Computed values

Q: What does RPBE//r2SCAN+rVV10 give for the removal of one surface atom as AlF(g) on initially bare Al(111), after adsorbing 14.5 F per nm² (0.83 nm² cell) (remark: not checked against measurements; a rebuilt layer, which a real surface needn't reach; an upper bound)?
A: The energy cost of removal at the easiest site found, with any ligands abstracted from the surface is 1.58 eV.

Task: estimate the r2SCAN with HSE06 band edges result for Ag at the Al position (AgAl) in w-aluminum nitride (remark: less sure for a partly filled d or f shell; the host's gap may be too narrow).
Answer: charge-state transition level (1+/0) referenced to the VBM 1.26 eV, charge-state transition level (1+/0) under the CBM 4.34 eV, charge-state transition level (0/1-) referenced to the VBM 1.95 eV, charge-state transition level (0/1-) under the CBM 3.65 eV, charge-state transition level (1-/2-) referenced to the VBM 2.74 eV and charge-state transition level (1-/2-) under the CBM 2.85 eV

Q: What does DD-RSH-CAM give for P at the C position (PC) in 3C-silicon carbide (space group F-43m, No. 216) (remark: a further charge may be stable; this method missed its lab check)?
A: The max. stable charge state q is 1 e and the lowest stable net charge is 0.00 e.

Q: What does one-shot HSE06 on r2SCAN+rVV10 orbitals and geometries give for a free-standing (101) film of 8 cation layers cut from polar orthorhombic (Pca21) Hf0.5Zr0.5O2 (polar axis c, Hf and Zr in alternate planes, with 1 × (O replaced by NH) on each face per 37 Å² cell) (remark: not checked against measurements)?
A: The energy of the parent bulk crystal relative to the bulk monoclinic (P21/c) phase is 66.1 meV per cation.

Q: What does transition-state theory on r2SCAN+rVV10 give for the reaction [C8H17S]* + MoCl5 → Cl* + [C8H17S]MoCl4 at a full inhibitor layer of 1-octanethiol (bound by OctSH + OH* → C8H17S* + H2O; 4.5 per nm²), less one molecule per cell, on a-Al2O3 slab with 7.2 surface OH per nm² (1.11 nm² supercell, gas pressure 10 Pa) (remark: not checked against measurements; from a constrained structure, not a true saddle; in the adsorbed product the ligand only bridges to the surface; one patch of a glass that a learned potential made; the slab has a lower form; the true top may be higher; with estimated vibrations)?
A: The log10 of the net turnover frequency in s⁻¹ at 250 °C, neglecting competing reactions is 3.3, the log10 of the net turnover frequency in s⁻¹ at 400 °C, neglecting competing reactions is 2.1 and the log10 of the net turnover frequency in s⁻¹ at 550 °C, neglecting competing reactions is 1.3.

Q: What does r2SCAN+rVV10//rev-vdW-DF2 give for the decomposition of adsorbed SiH2N(C(CH3)(NCH(CH3)2))(CH(CH3)2) to adsorbed SiHN(C(CH3)(NCH(CH3)2))(CH(CH3)2) and an adsorbed hydrogen atom on the Ni termination of δ-Ni2Si(100) (indexed with b < a < c) (remark: not checked against measurements)?
A: The reaction energy E_rxn, non-interacting separate adsorbates is -0.04 eV.

Q: What does ωB97M-V//r2SCAN+rVV10 give for trimethoxy(phenyl)silane adsorbed on a-Si3N4 with 4.3 NH2/nm² and 4.3 NH/nm² (surface cell area 1.16 nm²) (remark: not checked against measurements; one patch of a glass that a learned potential made; the reference surface relaxed to a lower form; the slab has a lower form)?
A: The molecular E_ads, negative for exothermic adsorption is -1.09 eV.

Q: What does optB88-vdW//rev-vdW-DF2 give for the CF3CHO adsorbate on Ir(211) (remark: the same calculation in rev-vdW-DF2 missed its lab check on binding energies)?
A: The harmonic free energy of adsorption at 10 Pa and 200 °C is -0.53 eV, the harmonic free energy of adsorption at 10 Pa and 300 °C is -0.25 eV and the harmonic free energy of adsorption at 10 Pa and 400 °C is 0.03 eV.

Task: estimate the ωB97M-V/SMD//B3LYP-D4 result for Ge–Si oxidation by H2SO5(aq) in SiGe modeled as the Ge(SiH3)(OH)2-SiH3 cluster (stepwise oxidation mechanism, with 3 additional explicit waters, etchant as a preformed complex at 1 M) (remark: this method missed its lab check).
Answer: electronic complexation energy (reactant complex minus separated reactants) -56.1 kJ/mol, relative electronic energy of TS1 (Ge–O formation and H transfer, separated reactants set to zero) -6.3 kJ/mol, electronic energy of the intermediate (IM, adduct) relative to the separated-reactant asymptote -36.1 kJ/mol, electronic energy of the second transition state relative to the separated reactants (Si-O forms, Ge-Si breaks, O-O breaks and H transfer) 40.9 kJ/mol and electronic energy of the product complex relative to the isolated reactants -523.8 kJ/mol

Task: estimate the r2SCAN+rVV10 result for a slab model of the monoclinic HfO2 (001) surface (P21/c, free-standing, 4 cation layers) (uncovered surfaces) (remark: not checked against measurements).
Answer: mean bond length in cation plane 1 from each surface, averaged over both sides 2.050 Å and mean bond length in cation plane 2 from each surface, averaged over both sides 2.106 Å

Task: estimate the r2SCAN with HSE06 band edges result for substitutional Ir (IrSi) in diamond cubic silicon (remark: not converged with the cell's size; spin-orbit coupling matters here, and is left out; less sure for a partly filled d or f shell; a charge may not be stable).
Answer: charge-state transition level (0/1-) referenced to the VBM 1.07 eV and charge-state transition level (0/1-) under the CBM 0.07 eV
As measured, Si (Fd-3m) has a defect level below the conduction band of 0.24 eV (for Ir, acceptor, substitutional, DLTS).

Q: What does HSE06 on r2SCAN geometries give for the O atom (of those within 4 Å) whose 1s level changes most at an O vacancy (charge 0) in low-density non-crystalline InGaZnO4 (mass density 5.53 g/cm³) (remark: such values missed their lab check; a learned potential made the glass; some sites may ionize in a larger cell; some sites include a lasting rearrangement of the glass)?
A: The mean absolute ¹⁷O NQCC (C_Q) of 31 oxygen sites is 4.55 MHz, the ¹⁷O NMR quadrupolar coupling magnitude abs(C_Q), lowest of 31 sites is 2.16 MHz, the maximum absolute nuclear quadrupole coupling constant C_Q of oxygen-17 among 31 sites is 6.45 MHz, the 1σ width of the distribution of oxygen-17 quadrupolar coupling (C_Q) magnitudes over 31 sites is 0.99 MHz, the average magnitude of C_Q = e²qQ/h for ¹⁷O over the 5 sites with a bonding environment of 2 Ga and 1 Zn is 5.18 MHz and the average magnitude of C_Q = e²qQ/h for ¹⁷O over the 4 sites with a bonding environment of 2 In and 1 Ga is 4.88 MHz.

Q: What does PBEsol give for Y-substituted TiO2 in the brookite phase (2 Y replacing Ti, 1 O vacancy, 16-f.u. cell) (most stable arrangement identified, cell fully relaxed at 0 GPa) (remark: the same calculation in r2SCAN+rVV10 missed its lab check; the rutile cell is partly reconstructed; the rutile cell can't hold a distortion that may lower it; the brookite cell is partly reconstructed; these methods wrongly put other TiO2 phases below rutile; the brookite cell's phonons weren't tested)?
A: The energy difference ΔE relative to the rutile structure is -51.1 meV per formula unit.

Task: estimate the r2SCAN+rVV10 result for tetragonal P42/nmc ZrO2 with Mg substituting 3.12% of the cation sites and charge-compensating vacancies on 1.56% of the O sites (epitaxial constraint: polar phase (111), biaxial strain +3%, orientation of lowest energy for this phase, 1 SQS, Zr31MgO63) (remark: the tetragonal cell is distorted, and is tetragonal only on average).
Answer: mean Mg charge state from Bader partitioning, positive for electron loss 1.76 e, mean Zr charge state from Bader partitioning, positive for electron loss 2.69 e and mean O charge state from Bader partitioning, positive for electron loss -1.35 e

Q: What does r2SCAN give for a Zn atom (neighbours O at 1.92, 1.97, 1.99 and 2.02 Å; nearest metal Zn at 2.71 Å; 2.52 Å from the defect) at interstitial H (charge +1; as a hydroxyl; nearest metals Zn at 2.4 Å, Zn at 2.4 Å, Zn at 2.4 Å, Zn at 2.5 Å and Zn at 2.5 Å) in amorphous In-Zn oxide (In:Zn = 1:5) (remark: such values missed their lab check; a learned potential made the glass)?
A: The zinc-67 quadrupolar coupling C_Q is -16.9 MHz and the quadrupolar asymmetry is 0.56.

Task: estimate the r2SCAN + Boltzmann transport with a constant mean free path result for Li4Ba3Sn8 (space group C2/m, No. 12) (relaxed using the r2SCAN functional, b the shortest axis and a the longest) (remark: not checked against measurements).
Answer: three-axis-averaged transverse orbital Δρ/ρ(0) at Bℓ = 100 T nm (ℓ the mean free path) 2.5 %, three-axis-averaged transverse orbital Δρ/ρ(0) at Bℓ = 1000 T nm (ℓ the mean free path) 88 %, ordinary (orbital) longitudinal magnetoresistance averaged over three axes at a field–mean-free-path product of 100 T nm 1.0 % and ordinary (orbital) longitudinal magnetoresistance averaged over three axes at a field–mean-free-path product of 1000 T nm 21 %